DFT results

compound & symmetry & case & theory & remark & result \\
\hline
BaSrNiF6 & P3m1 & - & LDA+U & doubtful: the cell and its end members may not have kept one structure & mixing energy relative to Ba2NiF6 and Sr2NiF6 in the P-3m1 structure 14.53 meV/atom \\
Sr4Sb2N & I4/mmm, #139 & (100)-oriented surface, 5.0 Å thick & r²SCAN & - & γ_surf 0.6 J m⁻² \\
Ga6NAs4Sb & Cm, #8 & - & MS-B86bl & - & density of states within about 0.4 eV of the Fermi energy 0.099 states/eV per atom \\
Y3Cu3AlIn2 & Amm2, #38 & - & PBEsol & - & mean atomic volume 20 Å³ per atom \\
Ca2Ag & I4/mmm & (100) surface, 5.5 Å film & HSE06 & - & calculated bandgap energy 0.0 eV \\
TbFe2Si2 & I4/mmm & neutral Tb vacancy, 25-atom cell & PBEsol & not the ground state & average outward displacement of the defect's nearest neighbors -0.002 angstrom; displacement d_max of the most displaced host atom 0.026 angstrom \\
Rb2PdSSe & Cmc21, #36 & neutral Rb-site vacancy (9-fold site), 30-atom simulation cell & r²SCAN+D3(BJ)-ATM & - & maximum local spin moment 0.112 Bohr magnetons \\
Sr3RuC4 & C2/m, #12 & (010)-oriented surface, 3.7 Å thick & HSE06 & - & valence band maximum below the vacuum level 2.2 eV \\
Mg2Co3Ga & P63/mmc, #194 & - & PBEsol & without LO-TO splitting & highest optical phonon frequency at Γ 328 cm-1 \\
NbW2Mo4 & Fmmm & (100) surface, 6.3 Å film & PET-OMat-S (machine-learned potential) & - & γ_surf 3.3 J m⁻² \\
In2GeTe & I-42d, #122 & - & r²SCAN & - & mean atomic volume 33 Å³ per atom \\
Ti2Ag & I4/mmm, #139 & (100)-oriented surface, 7.3 Å thick & r²SCAN & - & average distance from each atom to its closest neighbor 2.758 angstrom; z_max − z_min of the slab's atomic positions 5.844 angstrom; minimum distance between any two atoms 2.667 angstrom \\
HgZn3Se4 & Pmn21, #31 & P atom occupying a Se lattice site (site 1 of 3), on 1 of 16 sublattice sites & r²SCAN & - & lattice parameter a 8.101 angstrom; lattice parameter b 7.043 angstrom; c 6.733 angstrom; mean dopant–neighbour distance over the 4 closest atoms 2.346 angstrom; change in cell volume per atom -0.999 % \\
Ag2AsSe3 & Imm2, #44 & (010)-oriented surface, 18.0 Å thick & rVV10 & doubtful: it includes the strain energy of another functional's geometry & γ_surf 0.4 J m⁻² \\
MgSc2Se & R-3m, #166 & (11-20)-oriented surface, 5.4 Å thick & r²SCAN+D3(BJ)-ATM & - & γ_surf 1.2 J m⁻² \\
MnNiSTe & R3m, #160 & neutral Ni-on-S antisite defect, 28-atom simulation cell & optPBE-vdW & - & density of states within about 0.4 eV of the Fermi energy 0.628 states/eV per atom; near-E_F spin polarization 25.33 %; cell spin magnetic moment 24.95 Bohr magnetons; maximum local spin moment 3.727 Bohr magnetons \\
PuIn & P4/mmm & (101) surface, 10.5 Å film & PET-OMat-S (machine-learned potential) & - & γ_surf 0.7 J m⁻² \\
BaSr5O6 & C2/m, #12 & - & SevenNet-l3i5 (machine-learned potential) & - & mean atomic volume 18 Å³ per atom \\
CaLa2Pd2 & P4/mbm, #127 & (100)-oriented surface, 11.9 Å thick & HISS & - & calculated bandgap energy 0.0 eV \\
YBiV2O8 & I-4m2 & H substituting for O (site 2 of 2), 12.5% H & vdW-DF2 & - & calculated energy gap between occupied and unoccupied states 0.642 eV \\
K3VO8 & I-42m, #121 & W atom occupying a vanadium lattice site, on 1 of 4 sublattice sites & HSE06 & doubtful & calculated largest gap near E_F 1.265 eV \\
Nb2Mo3S7Se3 & - & neutral Nb-on-Se antisite (site 2 of 3) in a sheet, 30-atom cell, from the pure elements & HSE06 & doubtful: it includes the strain energy of another functional's geometry & defect formation energy 3.1 eV \\
Ga6TeSe2S3 & P3m1 & Hg substituting for Ga (site 3 of 6), 1 in 18 & r²SCAN+D3(BJ) & - & substitution energy 1.5 eV \\
Au5Ga2SnPb & Cm, #8 & - & r²SCAN+SOC & doubtful: it includes the strain energy of another functional's geometry & mixing energy relative to Au5Ga2Sn2 and Au5Ga2Pb2 in the P-1 structure 2.526 meV/atom \\